Computed values

compound	case	functional	remark	result
SiO2(101) (α-cristobalite) with 4.9 F nm⁻²	etch step (*O)SiF3 + *Si-F → *O-*Si + SiF4(g) (SiF4 leaving, with a neighbour's F; once the site has reacted with 2 HF), in-plane supercell area: 1.63 nm2	ωB97M-V//r2SCAN+rVV10	r2SCAN+rVV10 missed its lab check on barriers; a lower path may exist	activation energy 3.01 eV; E_a,rev (from the adsorbed products) 0.39 eV
Si(001)-(2×1):H surface, apart from the reacting sites	reaction SnH4(g) → SnH3* + H* (dissociative adsorption) at the two atoms of one dimer (bare Si and bare Si), 2.36 nm² simulation cell	r2SCAN+rVV10	this method missed its lab check on barriers; a lower path may exist	activation energy with respect to the adsorbed reactant 0.00 eV; transition state energy with respect to the isolated reactants -0.55 eV; activation energy for the back reaction 2.16 eV